Simulation summary

Formula	Space group	System	Method	Remark	Result	observed
Zr2VNi3	R-3m	neutral antisite Zr on the vanadium sublattice (Zr(V)), 24-atom cell	r2SCAN meta-GGA	-	mean outward relaxation of the nearest neighbours around the defect 0.080 Å; max. displacement of host atoms 0.080 Å	-
La6RhCo	R-3	Ni dopant on a Rh site (Ni(Rh)), 1 in 4	r2SCAN meta-GGA	-	density of electronic states g(E) within roughly 0.4 eV on either side of the Fermi level 1.113 states/eV per atom	-
B2 MnPd	Pm-3m	Re dopant on a Mn site (Re(Mn)), 1 in 16	DFT (PBEsol)	doubtful	cell spin magnetic moment 1.35 μ_B	-
Sc4Pd2AgIn	R-3m	neutral interstitial H (H(i)), 32-atom cell	r2SCAN+D3(BJ)-ATM+SOC	-	density of electronic states g(E) within roughly 0.4 eV on either side of the Fermi level 0.679 states/eV per atom	-
InSiTe3	-	neutral vacant Te site (Va(Te)) in a sheet, 30-atom cell	HSEsol	doubtful: the step to a band edge, which was taken from another method's bands, may not hold here	ionization potential 5.64 eV	-
GaAl6N3P4	R3m	neutral antisite P on the N sublattice (P(N)) (next to 3 Al and 1 Ga), 42-atom cell	HSEsol	-	computed largest spacing between adjacent energy levels near the Fermi level 0.354 eV; computed E_gap (HOMO-LUMO) 0.354 eV	-
Ti4FePd3	P4/mmm	-	DFT-LDA	-	computed band gap 0.00 eV	-
Bi5SbS3Te6	-	Se dopant on a Te site (Se(Te)) (site 2 of 6) in a sheet, 1 in 12	WC	doubtful: it includes the strain energy of another functional's geometry	energy of substitution -0.42 eV	-
coesite (SiO2)	C2/c	-	r2SCAN+D3(BJ)-ATM	-	computed largest spacing between adjacent energy levels near the Fermi level 6.575 eV; computed E_gap (HOMO-LUMO) 6.575 eV	SiO2 (amorphous, fused silica): band gap 9.0 eV (298 K)
CuGaCl2I2	P1	neutral vacant Ga site (Va(Ga)), 36-atom cell	HSE06 hybrid DFT	-	computed largest spacing between adjacent energy levels near the Fermi level 1.570 eV; cell spin magnetic moment 1 μ_B; highest spin moment of any atom 0.400 μ_B	-
Zr4TiC5	C2/m	Hf dopant on a Zr site (Hf(Zr)) (site 1 of 2), 1 in 12	DFT (PBEsol)	-	density of electronic states g(E) within roughly 0.4 eV on either side of the Fermi level 0.168 states/eV per atom	-
Sc6Sn2N	Fm-3m	(111) surface, 20.5 Å film	HSE06 hybrid DFT	-	computed band gap 0.00 eV	-
ScNi2Si	P63/mmc	neutral Si interstitial (Si(i)), 32-atom cell	HSE06 hybrid DFT	-	density of electronic states g(E) within roughly 0.4 eV on either side of the Fermi level 0.322 states/eV per atom	-
L12 VCo3	-	Cd dopant on a Co site (Cd(Co)), 1 in 24	TASK	-	density of electronic states g(E) within roughly 0.4 eV on either side of the Fermi level 0.864 states/eV per atom	-
LaIBr	P21/m	-	r2SCAN+D3(BJ)-ATM	-	density of electronic states g(E) within roughly 0.4 eV on either side of the Fermi level 0.655 states/eV per atom	-
Mg2RhNiSb2	Ibam	(010) surface, 12.4 Å film	PBEsol+DMFT	-	maximum long-time d-shell magnetic moment in the paramagnetic phase 0.130 μ_B; instantaneous d-shell moment (maximum over sites) 1.086 μ_B; m*/m_band 1.225	-
CaNiPN	P4/nmm	-	r2SCAN meta-GGA	-	ΔH_f -1.10 eV/atom	-
Li6Ac2As3P	Cm	-	DFT (PBEsol)	-	bulk modulus B_0 52 GPa	-
perovskite-type LaRh3B	-	Al dopant on a B site (Al(B)), 25% Al	r2SCAN meta-GGA	-	lattice parameter a 4.335 Å; ⟨d_NN⟩ (dopant site, 6-fold coordination) 2.335 Å; per-atom volume change ΔV/V_0 5.418 %	-
ThSi2-type YSi2	-	Pd dopant on a Si site (Pd(Si)), 1 in 20	DFT (PBEsol)	-	density of electronic states g(E) within roughly 0.4 eV on either side of the Fermi level 0.408 states/eV per atom	-
Y3RuGa3Ge2	P31m	neutral antisite Ga on the Ge sublattice (Ga(Ge)), 27-atom cell	DFT (PBEsol)	-	density of electronic states g(E) within roughly 0.4 eV on either side of the Fermi level 0.400 states/eV per atom	-
V6Ir3Rh	Amm2	-	DFT (PBEsol)	-	ΔH_f -0.28 eV/atom	-
TaNb2Ag6	R-3m	-	vdW-DF-C09	-	density of electronic states g(E) within roughly 0.4 eV on either side of the Fermi level 0.417 states/eV per atom	-
MnFeCo2	P4/mmm	Ru substituting for Fe, 1 in 8	DFT (PBEsol)	-	density of electronic states g(E) within roughly 0.4 eV on either side of the Fermi level 0.754 states/eV per atom; electron spin polarization in an energy window around E_F 22.53 %; highest spin moment of any atom 2.896 μ_B	-
PdAl2	Fm-3m	Pb dopant on an Al site (Pb(Al)), 3.12% Pb	r2SCAN meta-GGA	doubtful	density of electronic states g(E) within roughly 0.4 eV on either side of the Fermi level 0.316 states/eV per atom	-
Ga2SiSe	I-42d	-	r2SCAN meta-GGA	-	direction-averaged hole mass m_h (harmonic mean) 0.205 m0; VRH shear modulus G 38.25 GPa; VRH-averaged elastic modulus E 95.84 GPa; elastic modulus C11 98.55 GPa; elastic modulus C12 49.16 GPa; elastic modulus C13 45.64 GPa	-
Sr3Ca5Ni2S12	R32	-	HSE06 hybrid DFT	-	computed band gap 1.12 eV	-
Sr2TiO3F2	P4/nmm	-	SevenNet-l3i5 (machine-learned potential)	-	VRH shear modulus G 35.06 GPa; VRH-averaged elastic modulus E 93.05 GPa; elastic modulus C11 154.2 GPa; elastic modulus C12 62.96 GPa; elastic modulus C13 69.20 GPa; elastic modulus C33 106.4 GPa	-
Ti2Sn	P63/mmc	-	r2SCAN meta-GGA	-	computed band gap 0.00 eV	-
zinc-blende HgS	-	N dopant on a S site (N(S)), 1 in 16	DFT (PBEsol)	-	energy of substitution 3.29 eV	-
(010)-oriented Sc6Se5S surface	C2/m	11.4 Å film	DFT (PBEsol)	-	WF 3.16 eV	-
Li4HF3	Pm-3m	neutral vacant F site (Va(F)), 32-atom cell	HSE06 hybrid DFT	-	computed largest spacing between adjacent energy levels near the Fermi level 3.740 eV; computed E_gap (HOMO-LUMO) 2.138 eV; cell spin magnetic moment 1 μ_B; highest spin moment of any atom 0.016 μ_B	-